Calculated properties

## Sr(10-10) on a PtAl(100) substrate
r2SCAN+rVV10 results
ideal work of separation (W_sep): 2.03 J/m²
smallest cross-interface atomic separation: 2.86 Å
Φ(Sr) − Φ(PtAl): -1.91 eV

## InGaAs2(110) with a NiAl overlayer
r2SCAN with HSE06 band edges results
remark: this method failed a lab check: a barrier's change between two contacts on one III–V crystal; this method failed a lab check: a barrier's change between two nitrides or other such compounds on Si or Ge
n-SBH: -0.143 eV
p-SBH: 0.662 eV

## W3RuB2 (space group No. 42)
DFT (r2SCAN) results
E_f: -0.25 eV per atom

## HfB2(11-20)/AlN(11-20) stack, coincidence cell 3
r2SCAN+rVV10 with HSE06 band edges results
remark: this method failed a lab check: a barrier's change between two metals on one substrate
n-SBH: 1.52 eV
p-SBH: 4.12 eV

## interface of Al0.875Ga0.125N with AlN, strained to GaN (0001)
HSE06+SOC results
remark: this method failed a lab check: barrier for holes
valence band lineup (Al0.875Ga0.125N measured from AlN): 0.0266 eV

## CoGa(110)/rhombohedral Al2O3(01-12) stack, coincidence cell 2
r2SCAN+rVV10 with HSE06 band edges results
remark: this method failed a lab check: a barrier's change between two metals on one substrate
n-SBH: 3.94 eV
p-SBH: 4.26 eV

## IrF3(01-12) on a LaRhO3(110) substrate
r2SCAN+rVV10 results
ideal work of separation (W_sep): 2.07 J/m²
smallest cross-interface atomic separation: 2.10 Å
interface dipole barrier: 3.61 eV

## SrSe(100)/SrTiO3(100) heterojunction
r2SCAN+rVV10 with HSE06 band edges results
valence band lineup (SrSe measured from SrTiO3): 2.19 eV
conduction band lineup (SrSe measured from SrTiO3): 1.79 eV

## Ti5Al2C3(0001) on a β-W(100) substrate
r2SCAN+rVV10 results
ideal work of separation (W_sep): 5.28 J/m²
smallest cross-interface atomic separation: 2.74 Å
Φ(Ti5Al2C3) − Φ(W): -0.268 eV

## Fm-3m NaBr(100) on Pnma SrH2(011)
r2SCAN+rVV10 with HSE06 band edges results
valence band lineup (NaBr measured from SrH2): -1.14 eV
conduction band lineup (NaBr measured from SrH2): -0.0157 eV

## Fm-3m Ag(100) on P42/nmc ZrO2(001)
r2SCAN+rVV10 with HSE06 band edges results
remark: this method failed a lab check: a barrier's change between two metals on one substrate
n-SBH: 0.989 eV
p-SBH: 4.70 eV

## GaAs0.1875Sb0.8125/AlAs on In0.625Ga0.375As0.4375P0.5625(110)
HSE06+SOC results
conduction band lineup (AlAs measured from GaAs0.1875Sb0.8125): 0.0770 eV
valence band lineup (GaAs0.1875Sb0.8125 measured from AlAs): 1.31 eV
calculated band gap E_g of GaAs0.1875Sb0.8125: 0.486 eV
calculated band gap E_g of AlAs: 1.88 eV

## AgTcO4(101)/In2Ge2O7(010) heterojunction
r2SCAN+rVV10 with HSE06 band edges results
valence band lineup (AgTcO4 measured from In2Ge2O7): 0.743 eV
conduction band lineup (AgTcO4 measured from In2Ge2O7): -0.618 eV

## AlB2(0001) on a SnO2(100) substrate
r2SCAN+rVV10 results
smallest cross-interface atomic separation: 1.79 Å
interface dipole barrier: -2.24 eV

## interface of Zn0.25Cd0.75Se with MgSe0.75Te0.25, strained to Zn0.125Cd0.875Se (001)
HSE06+SOC results
conduction band lineup (MgSe0.75Te0.25 measured from Zn0.25Cd0.75Se): 1.14 eV
valence band lineup (Zn0.25Cd0.75Se measured from MgSe0.75Te0.25): 0.303 eV
calculated band gap E_g of Zn0.25Cd0.75Se: 1.49 eV
calculated band gap E_g of MgSe0.75Te0.25: 2.94 eV

## ZrAl3(001)/BeTe(100) stack
r2SCAN+rVV10 with HSE06 band edges results
remark: this method failed a lab check: a barrier's change between two metals on one substrate
n-SBH: 1.79 eV
p-SBH: 0.590 eV

## V2AlC(0001)/ZnF2(100) stack, coincidence cell 2
r2SCAN+rVV10 with HSE06 band edges results
remark: this method failed a lab check: a barrier's change between two metals on one substrate
n-SBH: 1.51 eV
p-SBH: 4.64 eV

## Ti2O(0001)/AlSb(100) stack, coincidence cell 4
r2SCAN+rVV10 with HSE06 band edges results
remark: this method failed a lab check: a barrier's change between two metals on one substrate
n-SBH: 0.768 eV
p-SBH: 0.786 eV

## cubic CuI(110)/CaPtO3(110) heterojunction
r2SCAN+rVV10 with HSE06 band edges results
valence band lineup (CuI measured from CaPtO3): 0.757 eV
conduction band lineup (CuI measured from CaPtO3): 0.204 eV

## ML InSe/Pt(111)
r2SCAN+rVV10 with HSE06 band edges results
remark: this method failed a lab check: a barrier's change between two contacts, against spectra
n-SBH: 0.645 eV
p-SBH: 1.77 eV

## Mg(0001) on a PaAs(100) substrate
r2SCAN+rVV10 results
ideal work of separation (W_sep): 1.22 J/m²
smallest cross-interface atomic separation: 2.69 Å
Φ(Mg) − Φ(PaAs): 0.572 eV

## P63/mcm Y5Si3(10-10) on I4/mmm In(101), fit 3
r2SCAN+rVV10 results
ideal work of separation (W_sep): 2.17 J/m²
smallest cross-interface atomic separation: 2.69 Å
Φ(Y5Si3) − Φ(In): -0.913 eV

## Au(111)/ZnSe(111)A stack, coincidence cell 3
r2SCAN+rVV10 with HSE06 band edges results
remark: this method failed a lab check: a barrier's change between two metals on one substrate
n-SBH: 1.36 eV
p-SBH: 0.979 eV
experiment: Au on ZnSe: Schottky barrier for electrons 1.36 eV (300 K, n-type), Schottky barrier for holes 1.34 eV (interface Fermi level relative to valence band maximum)

## P4/nmm PrOCl(001) on P4/nmm NdOCl(001)
r2SCAN+rVV10 with HSE06 band edges results
remark: 4f levels left out
valence band lineup (PrOCl measured from NdOCl): -0.0869 eV
conduction band lineup (PrOCl measured from NdOCl): -0.134 eV